DFT results

ZrCu (No. 63) / RPBE (remark: doubtful: it includes the strain energy of another functional's geometry) / energy per atom referenced to the CsCl-type structure -22.26 meV atom⁻¹